DFT results

1. alpha-tin monoxide (space group P4/nmm), interstitial fluorine (F(i)), each chemical potential set to the energy per atom of the pure element: rev-vdW-DF2 with HSE06 band edges (remark: an unsure finite-size correction; a lower state may be missing; not checked against measurements) formation energy with Fermi level in mid gap -2.33 eV, most stable charge with Fermi level in mid gap -1 e
2. Rh(PF3)3* → Rh(PF3)2* + PF3* on Al/Rh-terminated RhAl(110): rev-vdW-DF2 Rh-P distance in the transition state (breaking bond) 2.35 Å, magnitude of the transition state's imaginary frequency (rigid slab) 38 cm-1, net Bader charge on the adsorbate in the transition state -0.76 e, zero-point correction to the forward barrier -0.02 eV
3. β-silicon nitride (space group P6_3/m), substitutional zinc on the silicon site (Zn(Si)), overall spin moment 2 μB when the defect charge is 0, 1 μB when it is -1: HSE mass-weighted displacement ΔQ between the charge states (0/-1) 1.08 amu^½ Å, largest displacement of an atom between the charge states (0/-1) 0.08 Å
4. amorphous 4:1:1 indium-gallium-zinc oxide, In atom (neighbours O at 2.09, 2.14, 2.23, 2.28 and 2.29 Å; H at 2.02 Å; nearest metal Zn at 3.14 Å; 2.02 Å from the defect) at an O vacancy holding one H (charge +1; as H on metal; the missing O was bonded to 3 In and 1 Ga; nearest metals In at 2.2 Å, In at 2.2 Å, In at 2.3 Å, Ga at 2.4 Å and In at 3.1 Å): r²SCAN (remark: not checked against measurements; a learned potential made the glass; without the cell's charged background, about 0.2 eV higher per unit of positive charge; with the core hole its sign may differ) initial-state In 1s binding-energy shift (relative to its element's mean in the defect-free film) 0.33 eV, initial-state In 1s binding-energy shift (relative to the same atom without the defect) 0.39 eV
5. fcc Al(111) / Si-terminated fluorite CoSi2(111) junction, sequence from the lowest layer up, 7:4 near-coincidence of surface cells, strains within 0.3%, 19° rotation between one crystal's close-packed rows and the next's: LAK + Landauer transport (remark: the same calculation in r2SCAN missed its lab check on sharp joins of pure metals; an idealized interface) specific resistance 1.82 fΩ m², mean electron reflection probability (incident from the lower Al) 73.8 %, mean electron reflection probability (incident from the upper CoSi2) 56.6 %, Landauer conductance per area 0.3577 ×10¹⁵ S/m²
6. amorphous Ga-Zn oxide (Ga:Zn = 5:1), O atom (bonded to 2 Ga and 1 Zn; 2.78 Å from the defect) at interstitial H (charge -1; as H on metal; nearest metals Ga at 1.5 Å, Ga at 2.0 Å, Ga at 3.2 Å, Zn at 3.3 Å and Ga at 3.6 Å): HSE06 on r2SCAN geometries (remark: such values missed their lab check; a learned potential made the glass; usually not the lowest form at this charge; includes a lasting rearrangement of the glass) quadrupole coupling C_Q of ¹⁷O 5.06 MHz
7. the gas-phase dissociative electron attachment e⁻ + NiCpF → NiCp + F⁻: ωB97M-V//ωB97X-D3(BJ) (remark: not checked against measurements) thermochemical threshold energy at 0 K 1.78 eV
8. Si(100)-(2×1):H with one H per dimer atom, Si2H6 adsorbed, 1.18 nm² supercell, gas pressure 10 Pa: transition-state theory on optB88-vdW//r2SCAN+rVV10 (remark: not checked against measurements) log10 of the equilibrium fractional coverage by the intact molecule, ignoring reactions (250 °C) -7.8
9. 3C-silicon carbide (space group F-43m), substitutional iron on the carbon site (Fe(C)), charge state +1, 1 unpaired electron, off-center Fe, resembling a vacancy-interstitial pair, phonon-carrier scattering neglected: r2SCAN + T-matrix and Boltzmann transport (remark: this method missed its lab check on dopants that give free carriers; the defect's scattering is probably a little low; leaves out scattering by the defect's spin or reorientation; may not be converged in the phonon mesh) lattice thermal conductivity at 300 K (1e17 defects/cm³) 501 W/(m K), lattice thermal conductivity at 300 K (1e18 defects/cm³) 472 W/(m K), lattice thermal conductivity at 300 K (1e19 defects/cm³) 353 W/(m K), lattice thermal conductivity at 300 K (1e20 defects/cm³) 176 W/(m K)
10. loss of one Br atom from adsorbed WOBr3 to the W(110) surface, leaving WOBr2* and Br*: harmonic transition-state theory on r2SCAN+rVV10//rev-vdW-DF2 (remark: the same calculation in rev-vdW-DF2 missed its lab check on barriers; a bond is so stretched that an adsorbate may be little more than its pieces; the barrier may be too low, as DFT didn't follow the whole path; the path may not begin at the reactant's pose; DFT didn't follow the whole path) log10 of the forward rate constant in s⁻¹ (200 °C) 11.5, log10 of the forward rate constant in s⁻¹ (300 °C) 11.7, log10 of the forward rate constant in s⁻¹ (400 °C) 11.8
11. zinc-blende gallium phosphide, substitutional fluorine on the phosphorus site (F(P)), growth conditions chosen to minimise the dopant's formation energy, chemical potentials of -3.88 eV (F) and -1.05 eV (P) referenced to the elements: r2SCAN with HSE06 band edges (remark: not checked against measurements) formation energy with Fermi level at valence band top (charge +2) 0.71 eV, formation energy with Fermi level at valence band top (charge +1) 1.55 eV, formation energy with Fermi level at valence band top (charge 0) 2.19 eV, formation energy with Fermi level in mid gap 2.19 eV
12. pristine Ru(0001), reaction [C5H14NSi]* + RuCpEt(CO)2 → Et* + [C5H14NSi]Ru(C5H5)(CO)2* (RuCpEt(CO)2 = dicarbonyl(cyclopentadienyl)(ethyl)ruthenium) at a full inhibitor layer of (dimethylamino)trimethylsilane (bound by SiMe3(NMe2) → SiC5H14N* + ½ H2; 1.9 per nm²), 1.57 nm² supercell, gas pressure 10 Pa: transition-state theory on optB88-vdW//r2SCAN+rVV10 (remark: not checked against measurements; from a constrained structure, not a true saddle; the final products' energy is unknown; with estimated vibrations) log10 of the net rate per site in s⁻¹, ignoring competing reactions (150 °C) -31.9, log10 of the net rate per site in s⁻¹, ignoring competing reactions (250 °C) -26.4, log10 of the net rate per site in s⁻¹, ignoring competing reactions (350 °C) -22.6
13. the gas-phase reaction MoO2(Me-amd)2 + NH3 → MoO2(NH2)(Me-amd) + HMe-amd, Me-amd: N,N'-dimethylacetamidinato: PBE0-D3(BJ) (remark: not checked against measurements) reaction enthalpy at 298 K 36.9 kJ/mol, reaction entropy at 298 K and 1 bar 43 J/(mol K)
14. amorphous ZrO2, reaction Zr-O + H2O → Zr-OH + H-O of one molecule with one Zr-O bond, at one 2.05 Å bond picked as typical, with the attacked Zr bonded to 7 O, and the leaving O to 3 Zr at angles of 98° and 140° to the bond, with the molecule beside it, before it reacts: r2SCAN+rVV10 (remark: a learned potential made the glass; other bonds change too) distance from the attacked Zr to the leaving O 2.10 Å, distance from the attacked Zr to the molecule's O 2.28 Å, distance from the molecule's O to the transferred H 0.99 Å, distance from the leaving O to the transferred H 2.27 Å
15. CHD* on Co(0001), chd: 1,3-cyclohexadiene: optB88-vdW//rev-vdW-DF2 (remark: the same calculation in rev-vdW-DF2 missed its lab check on binding energies) harmonic free energy of adsorption at 10 Pa (200 °C) -0.30 eV, harmonic free energy of adsorption at 10 Pa (300 °C) -0.02 eV, harmonic free energy of adsorption at 10 Pa (400 °C) 0.25 eV
16. amorphous InGaZnO4 (cooled at 270 K/ps), O atom (bonded to 2 In and 1 Ga; 2.87 Å from the defect) at an O vacancy holding one H (charge +1; as H on metal; the missing O was bonded to 1 In, 1 Ga and 1 Zn; nearest metals Ga at 2.0 Å, In at 2.1 Å, Zn at 2.7 Å, In at 3.1 Å and Ga at 3.4 Å): r²SCAN (remark: such values missed their lab check; a learned potential made the glass) quadrupole coupling C_Q of ¹⁷O 5.29 MHz, field-gradient asymmetry η 0.39